Computed values

Compound; Symmetry; Functional; Result
VCaF₆; #2; r2SCAN+U; average electron effective mass 18.00 mₑ
CoGeRuO6; P-31c; r2SCAN+U; "magnetization 0.13 T; spin polarisation at the Fermi level -100 %"
NiLuGe; #62; r2SCAN; "Lu 5d electron count per atom (filled states) 2.3; occupied Lu 5d band centre relative to EF -3.00 eV; Lu 4f electron count per atom (filled states) 14; occupied Lu 4f band centre relative to EF -4.70 eV; Ni 3d electron count per atom (filled states) 8.8; occupied Ni 3d band centre relative to EF -1.97 eV"
BaCoAl4; Pmma; r2SCAN; "average QTAIM atomic volume of Ba 28.2 Å^3; average QTAIM atomic volume of Co 32.3 Å^3; average QTAIM atomic volume of Al 15.7 Å^3"
AuZnKTe₂; #67; r2SCAN+rVV10; "Te 5s electron count per atom (filled states) 1.9; DOS-weighted average of E − E_VBM over occupied Te 5s states -11.28 eV; Te 5p electron count per atom (filled states) 4.9; DOS-weighted average of E − E_VBM over occupied Te 5p states -2.57 eV"
IrY₄Te₂Se; #10; HSE06; maximum absolute local magnetic moment on Y (atomic-sphere integration) 0.11 μB
Cu₅Pd₂La₄; #10; r2SCAN; "bare conduction-electron plasma energy Ep 3.30 eV; lowest principal unscreened plasma frequency 3.00 eV; energy of the lowest-lying plasmon 11.05 eV; Q_LSP (−ε′/ε″) at 633 nm 0.34; solar absorptivity of the opaque material 41 %; VLT (10 nm film) 34 %"
MnZr₂Si₂; #12; r2SCAN; B0 135 GPa
MgBiO₂F; #99; r2SCAN; ΔHf -2.38 eV per atom
RhNiFe; #44; r2SCAN; "dNN(Fe–Ni) 2.44 Å; dNN(Fe–Rh) 2.53 Å"
TiIr2; Cmmm; r2SCAN; "bare conduction-electron plasma energy Ep 5.21 eV; lowest principal unscreened plasma frequency 4.06 eV; energy of the lowest-lying plasmon 13.03 eV; solar absorptivity of the opaque material 40 %; VLT (10 nm film) 11 %; hyperbolic window width 0.00 eV"
LaCuAu; P-6m2; r2SCAN; "stiffness coefficient c11 128 GPa; stiffness coefficient c12 99.0 GPa; stiffness coefficient c13 56.6 GPa; stiffness coefficient c33 90.3 GPa; stiffness coefficient c44 20.6 GPa"